First-principles data

| Compound | Space group | System | Functional | Remark | Result |
|---|---|---|---|---|---|
| diamond cubic Si | Fd-3m | interstitial Fe next to interstitial H, net spin 3 μB at charge +2 and 2 μB at charge +1, in a metastable form at charge +2 | DFT-r2SCAN | one charge would lose its carrier to a band | configuration-coordinate difference ΔQ between the q = +2 and q = +1 equilibrium geometries 1.28 amu^½ Å; largest atomic displacement between the +2 and +1 charge states 0.17 angstrom |
| wurtzite Ga<sub>0.75</sub>Sc<sub>0.25</sub>N doped with 4.17% Lu on the cation sites | - | single-domain, fully relaxed Ga<sub>34</sub>Sc<sub>12</sub>Lu<sub>2</sub>N<sub>48</sub> supercell, one special quasi-random structure | DFT-r2SCAN | not checked against measurements | piezoelectric stress constant e33 1.56 C/m²; piezoelectric stress constant e31 -0.50 C/m²; piezoelectric stress constant e15 -0.25 C/m²; e31,f piezoelectric coefficient of a substrate-clamped film -1.24 C/m² |
| amorphous Ga-Zn oxide (Ga:Zn = 2:1) | - | O atom (neighbours Ga at 1.86 Å (which has 4 O), Ga at 1.89 Å (3 O), Ga at 1.97 Å (4 O); 2.46 Å from the defect) at an O vacancy (charge +1; the missing O was bonded to 2 Ga and 2 Zn; nearest metals Ga at 1.8 Å, Ga at 2.0 Å, Zn at 2.5 Å, Zn at 2.5 Å and Zn at 2.8 Å) | HSE06 on r2SCAN geometries | not checked against measurements; a learned potential made the glass; this form is never the stable one in HSE06 | ¹⁷O isotropic hyperfine coupling constant -177 MHz; principal ¹⁷O hyperfine coupling constant of smallest magnitude -165 MHz; intermediate-magnitude principal value of the ¹⁷O hyperfine tensor -166 MHz; principal ¹⁷O HFCC (largest in magnitude) -200 MHz |
| amorphous phase of In-Ga-Zn-O with 4:2:3 cation stoichiometry | - | In atom (with a share of the trapped electrons; neighbours O at 2.24, 2.24, 2.26 and 2.32 Å; nearest metal Zn at 2.72 Å; 2.08 Å from the defect) at an O vacancy (charge 0; the missing O was bonded to 3 In and 1 Zn; nearest metals Zn at 1.8 Å, In at 2.1 Å, In at 2.6 Å, In at 2.7 Å and Ga at 3.1 Å) | DFT-r2SCAN | not checked against measurements; a learned potential made the glass; with the core hole its sign may differ | initial-state ΔBE(In 1s) vs. the In mean in the defect-free film 0.26 eV; initial-state In 1s core-level binding energy shift relative to the same atom in the defect-free structure 0.19 eV |
| amorphous Si3N4 with 4.3 NH2 and 4.3 NH per nm² | - | reaction [C2H3O2]* + Hf(OiPr)4 → OiPr* + [C2H3O2]Hf(OiPr)3 (Hf(OiPr)4 = tetraisopropoxohafnium) at a full inhibitor layer of acetic acid (bound by AcOH + NH2* → C2H3O2* + NH3; 4.3 per nm²), 1.16 nm² cell | HSE06-D3(BJ)//r2SCAN+rVV10 | not checked against measurements; its edge-sharing tetrahedra may be unusually reactive; one patch of a glass that a learned potential made; the slab has a lower form | transition-state energy relative to the separated reactants 1.57 eV; energy of the adsorbed products relative to the separated reactants -0.06 eV; ΔE<sub>rxn</sub> (separated reactants → separated products) -0.35 eV |
| pair of neutral F and Ar atoms in vacuum | - | lowest potential curve found, separated-atom asymptote set to zero | scalar-relativistic MP2 | not checked against measurements | pair interaction energy at an interatomic distance of 0.1 Å 11920.8 eV; pair interaction energy at an interatomic distance of 0.125 Å 8369.3 eV; pair interaction energy at an interatomic distance of 0.15 Å 6174.3 eV; pair interaction energy at an interatomic distance of 0.2 Å 3643.4 eV; pair interaction energy at an interatomic distance of 0.25 Å 2291.9 eV; pair interaction energy at an interatomic distance of 0.3 Å 1521.6 eV |
| Ag in place of one Al atom in the top plane of the Al-terminated Al3Ti(110) surface | - | - | RPBE on rescaled rev-vdW-DF2 geometries | the same calculation in rev-vdW-DF2 missed its lab check on pure metals | E<sub>sub</sub> (Ag replacing Al, solid Ag and Al as references) 0.40 eV; segregation energy E<sub>seg</sub> with respect to the same type of site at a depth of 5.4 Å (negative if this site is favoured) -0.63 eV |
| wurtzite ZnO | P63mc | interstitial N, in its lowest form at each charge | DFT-HSE06 | not checked against measurements | ε(+1/0) − E<sub>VBM</sub> at ΔV/V = -1.5% (hydrostatic) 1.975 eV; ε(+1/0) − E<sub>VBM</sub> at ΔV/V = +1.5% (hydrostatic) 2.057 eV; Fermi level above E<sub>V</sub> at which the stable charge state changes between +1 and 0, with -2% biaxial strain in the (001) plane 1.959 eV; Fermi level above E<sub>V</sub> at which the stable charge state changes between +1 and 0, with +2% biaxial strain in the (001) plane 2.086 eV; (+1/0) charge transition level above the VBM at -1% strain under uniaxial stress along [100], most favorable defect orientation 1.985 eV; (+1/0) charge transition level above the VBM at +1% strain under uniaxial stress along [100], most favorable defect orientation 2.006 eV |
| aluminium nitride | P6<sub>3</sub>mc, No. 186 | (10-10) inversion domain boundary with the IDB* structure, 3% tensile strain normal to the plane, including the work done against the constant normal stress | DFT-r2SCAN | not checked against measurements | planar fault energy 206 mJ/m² |
| F_O in amorphous In-Ga-Zn-O (In:Ga:Zn = 3:1:1) | - | original O-site coordination: 1 Ga + 3 In at 2.00, 2.19, 2.32 and 2.34 Å, respectively | DFT-r2SCAN | a learned potential made the glass; not checked against measurements; one site in one model; in a larger cell the conduction band may take its electrons | transition level ε(+/-) measured down from the CBM -0.86 eV |
| organosilicate glass (SiCOH) with one methyl group to each Si (modelled as Si22C22O33H66) | - | reaction Si-CH3 + H2 → Si-H + CH4 of one molecule with one Si-CH3 bond, at one 1.84 Å bond picked as typical, with the attacked Si bonded to 3 O and 1 C, and the leaving C to 3 H and 1 Si at angles of 111°, 111° and 111° to the bond | PBE0-D3(BJ) on r2SCAN+rVV10 geometries | not checked against measurements; the glass is a bond-switching model | energy of the unreacted molecule adjacent to the bond vs. the isolated molecule and guest-free glass -0.12 eV |
| the reaction NH3* → NH2* + H* on Mo(110) precovered with 1.7 (Cp) per nm² | - | 1.75 nm² cell | rev-vdW-DF2 | not checked against measurements | surface reaction energy ΔE, each adsorbate in its own cell -0.92 eV |
| free-standing Hf<sub>0.5</sub>Zr<sub>0.5</sub>O<sub>2</sub> slab (parent phase: monoclinic P21/c, orientation: (001), cation layers: 6) | - | Hf/Zr alternating plane by plane, ε<sub>xx</sub> = ε<sub>yy</sub> = -3%, unpassivated | r2SCAN+rVV10 | not checked against measurements | effective coordination number (ECoN) of cation layer 1 from the higher-vacuum-level surface 4.8; effective coordination number (ECoN) of cation layer 2 from the higher-vacuum-level surface 6.1; effective coordination number (ECoN) of cation layer 3 from the higher-vacuum-level surface 6.4; effective coordination number (ECoN) of cation layer 4 from the higher-vacuum-level surface 6.4; effective coordination number (ECoN) of cation layer 5 from the higher-vacuum-level surface 6.1; effective coordination number (ECoN) of cation layer 6 from the higher-vacuum-level surface 4.8 |
| gas-phase reaction SiBr3CH3 → SiBr2CH2 + HBr | - | - | rev-vdW-DF2//PBE0-D3(BJ) | the same calculation in ωB97M-V missed its lab check on main-group barriers; the saddle lies below the separated products | activation enthalpy of an individual reaction step at 298 K 282.2 kJ mol⁻¹ |
| the gas-phase ion-pair formation e⁻ + MoO2Cl(NH2) → MoO2(NH2)⁺ + Cl⁻ + e⁻ | - | - | B2GP-PLYP-D3(BJ)//ωB97X-D3(BJ) | not checked against measurements | thermochemical threshold at 0 K 9.17 eV |
| polar orthorhombic (Pca21) Hf0.5Zr0.5O2 with La on 6.25% of the cation sites, Ga on 6.25% of the cation sites and compensating vacancies on 3.12% of the O sites | - | stress-free, one quasi-random Hf14Zr14La2Ga2O62 cell | DFT-r2SCAN | not checked against measurements | orientationally averaged ε<sub>∞</sub> 4.79 |
| surface reaction AlH<sub>2</sub>Cl_ads → AlHCl_ads + H_ads on RhAl(110), Al/Rh termination | - | - | rev-vdW-DF2 | an earlier saddle may be higher | Al-H separation at the saddle point for the dissociating bond 2.37 angstrom; ν<sub>imag</sub> of the transition state (magnitude, slab frozen) 292 cm^-1; net charge on the adsorbate at the saddle point (Bader partitioning) 0.68 e; ZPE(TS) − ZPE(reactant state) -0.03 eV |
| bare tungsten(110) | - | reaction HfCp(NMe2)3 → C11H22HfN3* + H* (by C-H scission; HfCp(NMe2)3 = (cyclopentadienyl)tris(dimethylamido)hafnium) at a full inhibitor layer of butanal (bound by butanal → C4H7O* + ½ H2; 4.0 per nm²), 1.48 nm² surface unit cell, gas-phase pressure of 10 Pa | transition-state theory on rev-vdW-DF2//r2SCAN+rVV10 | not checked against measurements; a product has no bond to the surface, and might desorb; assumes that the H is carried off; with estimated vibrations | base-10 logarithm of the per-site net rate in s⁻¹ at 150 °C, assuming no competing reactions -24.2; base-10 logarithm of the per-site net rate in s⁻¹ at 250 °C, assuming no competing reactions -20.9; base-10 logarithm of the per-site net rate in s⁻¹ at 350 °C, assuming no competing reactions -18.7 |
| gas-phase reaction LaCp3 + HF → LaCp2F + CpH | - | - | transition-state theory on ωB97M(2)//PBE0-D3(BJ) | not checked against measurements; the saddle lies below the separated products; the reactants first form a complex; the barrier from the reactants' complex may be much higher | common logarithm of the pseudo-unimolecular rate constant in s⁻¹ at 200 °C with the co-reactant at 100 Pa 4.6; common logarithm of the pseudo-unimolecular rate constant in s⁻¹ at 300 °C with the co-reactant at 100 Pa 4.4; common logarithm of the pseudo-unimolecular rate constant in s⁻¹ at 400 °C with the co-reactant at 100 Pa 4.3 |
| In-Zn-O in the amorphous phase (In:Zn at. ratio 2:1) | - | O atom (bonded to 3 In and 1 Zn; 2.90 Å from the defect) at interstitial H (charge -1; as H on metal; nearest metals In at 1.9 Å, In at 1.9 Å, In at 3.0 Å, In at 3.1 Å and In at 3.4 Å) | DFT-r2SCAN | not checked against measurements; a learned potential made the glass; the structure isn't a minimum in HSE06; usually not the lowest form at this charge; without the cell's charged background, about 0.2 eV higher per unit of positive charge; with the core hole its sign may differ | initial-state ΔBE(O 1s) vs. the O mean in the defect-free film -0.33 eV; initial-state O 1s core-level binding energy shift relative to the same atom in the defect-free structure -0.18 eV |
| gas-phase EI fragmentation SnF<sub>4</sub>(PH<sub>3</sub>) + e⁻ → [SnF<sub>3</sub>(PH<sub>3</sub>)]⁺ + F + 2e⁻ | - | - | ωB97M-V//ωB97X-D3(BJ) | not checked against measurements | thermochemical threshold at 0 K 12.37 eV |
| β-Ga2O3 (C2/m) with Tl on 4.17% of the Ga sites (1.6×10²¹ cm⁻³) | - | periodic array of neutral dopants, site beside 6 O, at the undoped r2SCAN lattice, site symmetry m, no spin-orbit coupling | TASK on r2SCAN geometries | not checked against measurements | VBM energy of the doped crystal relative to the pristine VBM, after alignment at the host cores 0.003 eV; band-unfolding weight of the VBM state 82 %; Tl character at the top of the valence band 2.7 %; host-core-aligned shift of the conduction band minimum (CBM) with doping -0.273 eV; band-unfolding weight of the CBM state 91 %; Tl-projected weight of the conduction-band edge 16 % |
| transition state of the gas-phase protolysis MoCp(CO)2(NO) + N2H4 → Mo(NH2NH)(CO)2(NO) + CpH | - | S = 0 pathway | ωB97X-D3(BJ) | - | length of the developing hydrogen–carbon bond 1.33 angstrom; Mayer bond order of the forming H-C bond 0.57 |
| B in-diffusion saddle point for the Si termination of CoSi<sub>2</sub>(111) | - | between the most stable adsorbed and absorbed (≤ 2.58 Å deep) states of B, at 2.0 atoms/nm² | rev-vdW-DF2 | - | largest atomic displacement in the host lattice 0.79 angstrom; host strain energy E<sub>strain</sub> 2.09 eV |